Calculated properties

crystal  symmetry  case  functional  distance from the Hf atom to its nearest neighbour, Se (charge +2) [Å]  displacement of the Hf atom from the lattice site (charge +2) [Å]  distance from the Hf atom to its nearest neighbour, Se (charge +1) [Å]  displacement of the Hf atom from the lattice site (charge +1) [Å]
MgZn7Se8  F-43m, No. 216  Hf_Mg, chemically ordered alloy  r²SCAN  2.53  0.03  2.56  0.03